Computed values

When InBP2 (11-20) (space group R3m) (5.4 Å thick layer) is calculated with PBE+D3(BJ) (remark: doubtful: it includes the strain energy of another functional's geometry), the surface energy per unit area is 0.37 J m⁻².

When the (10-10) face of Ag2F (disilver monofluoride) (space group P-3m1) (10.0 Å thick layer) is calculated with PBE (remark: doubtful: it includes the strain energy of another functional's geometry), the surface energy per unit area is 0.48 J m⁻².

When Pt2IrNiSi4 (space group Pm) is calculated with PBEsol, the cell volume per atom is 13.9 Å3/atom.

When LaGa2 (11-20) (space group P6/mmm) (10.7 Å thick layer) is calculated with PET-OMAD-S (machine-learned potential), the surface energy per unit area is 0.91 J m⁻².

We ran HSE06 on S substituting for P (site 2 of 4) in Al3P2As (space group Cm) (12.5% S) and found that its calculated max. energy gap near E_F is 1.902 eV and its calculated energy separation between the highest filled and lowest empty states is 0.000 eV.

We ran PBEsol on IrCoNiSi6 (11-20) (space group P3m1) (3.9 Å thick layer) and found that its density of states within about 0.2 eV of the Fermi energy is 0.434 states/eV per atom.

When a freestanding sheet of AgAlCl4 (silver tetrachloroaluminate) (space group C2/m) (layer count 4) is calculated with PBE+D3(BJ), the ionization potential (IP) is 6.47 eV.

When the P_S defect (site 1 of 3) in TaWS3Se (space group P3m1) (16.7% P doping) is calculated with vdW-DF-cx, the density of states within about 0.4 eV of the Fermi energy is 0.249 states/eV per atom.

When La2ScFeO6 (11-20) (space group P-6m2) (7.6 Å thick layer) is calculated with r²SCAN+rVV10 (remark: not the ground state), the ionization potential (IP) is 3.79 eV.

When AlCu (space group C2/m) is calculated with EAM (force field) (remark: doubtful: it relaxed to a cell whose proportions differ from the given one's by over 8%), the cell volume per atom is 13.0 Å3/atom.

When FeW3 (space group Fm-3m) is calculated with SCAN (remark: doubtful: it includes the strain energy of another functional's geometry), the mixing enthalpy (reference states: W and Fe, both in space group Im-3m) is 158.5 meV/atom.

When α-quartz germanium(IV) oxide (10-11) (10.5 Å thick layer) is calculated with PBEsol (remark: doubtful: it includes the strain energy of another functional's geometry), the surface energy per unit area is 1.24 J m⁻².